DFT results

At the DFT (PBEsol) level, Ta3Ir2NiZnAl2 [Amm2] (remark: doubtful) shows an electron-phonon coupling constant λ of 0.452.